{"compound": "tetragonal CdHgSn₂Sr₄", "space_group": "P4/mmm", "method": "r²SCAN", "magnetization M [Bohr magnetons per atom]": 0.0}
{"compound": "Ca4LaSbAs2", "space_group": "I4/mcm", "method": "PBE", "magnetization M [Bohr magnetons per atom]": 0.0}
{"compound": "tetragonal Ba₄MoO₁₂Ta₂W", "space_group": "I4₁/amd", "method": "r²SCAN", "magnetization M [Bohr magnetons per atom]": 0.0}
{"compound": "cubic CaCs₂F₆V", "space_group": "Fm3̄m", "method": "r²SCAN", "magnetization M [Bohr magnetons per atom]": 0.0}
{"compound": "tetragonal sodium beryllium phosphate (NaBePO₄)", "space_group": "I4̄", "method": "HSE06", "magnetization M [Bohr magnetons per atom]": 0.0}
{"compound": "monoclinic KNH2", "space_group": "P21/m", "method": "PBE", "magnetization M [Bohr magnetons per atom]": 0.0}
{"compound": "tetragonal Ga₄Ir₃PtY₂", "space_group": "P4̄m2", "method": "PBE", "magnetization M [Bohr magnetons per atom]": 0.0}
{"compound": "rhombohedral FeO₈S₂Tl", "space_group": "R3̄", "method": "r2SCAN+U", "magnetization M [Bohr magnetons per atom]": 0.0}
{"compound": "rhombohedral F₆MnV", "space_group": "R3̄", "method": "r2SCAN+U", "magnetization M [Bohr magnetons per atom]": 0.0}
{"compound": "Li2MnF4", "space_group": "I4/mmm", "method": "r2SCAN+U", "magnetization M [Bohr magnetons per atom]": 0.0}
{"compound": "hexagonal OsTc", "space_group": "P6̄m2", "method": "r²SCAN", "magnetization M [Bohr magnetons per atom]": 0.0}
{"compound": "tetragonal NbO₄Sr₂", "space_group": "I4/mmm", "method": "r²SCAN", "magnetization M [Bohr magnetons per atom]": 0.0}
{"compound": "α-lithium gallate", "method": "HSE06", "magnetization M [Bohr magnetons per atom]": 0.0}
{"compound": "monoclinic O₆RbV₃", "space_group": "P2₁/m", "method": "r2SCAN+U", "remark": "the magnetic order is undecided", "magnetization M [Bohr magnetons per atom]": 0.4}
{"compound": "tetragonal CrF₆Sn", "space_group": "I4/mmm", "method": "r2SCAN+U", "magnetization M [Bohr magnetons per atom]": 0.5}
{"compound": "monoclinic tetraphosphorus trisulfide diiodide (P₄S₃I₂)", "space_group": "Cm", "method": "r2SCAN+D4", "magnetization M [Bohr magnetons per atom]": 0.0}
{"compound": "RbTcF5", "space_group": "P4/mmm", "method": "HSE06+D3", "magnetization M [Bohr magnetons per atom]": 0.0}
{"compound": "orthorhombic GaMn₂Ni", "space_group": "Pmma", "method": "r2SCAN+rVV10", "magnetization M [Bohr magnetons per atom]": 0.0}
{"compound": "trigonal hydrogen silsesquioxane (H₂Si₂O₃)", "space_group": "P321", "method": "PBE", "magnetization M [Bohr magnetons per atom]": 0.0}
{"compound": "monoclinic BaLu₃N₅Zr", "space_group": "P2₁/m", "method": "r²SCAN", "magnetization M [Bohr magnetons per atom]": 0.0}
{"compound": "orthorhombic calcium indium sulfide (CaIn₂S₄)", "space_group": "Imma", "method": "r²SCAN", "magnetization M [Bohr magnetons per atom]": 0.0}
{"compound": "hexagonal AsClHg₃S₄", "space_group": "P6₃mc", "method": "r2SCAN+rVV10", "magnetization M [Bohr magnetons per atom]": 0.0}
{"compound": "MgZnO2", "space_group": "I41/amd", "method": "PBE", "magnetization M [Bohr magnetons per atom]": 0.0}
{"compound": "ScMn6Ga2Sn4", "space_group": "P6/mmm", "method": "r²SCAN", "remark": "the magnetic order is undecided", "magnetization M [Bohr magnetons per atom]": 1.6}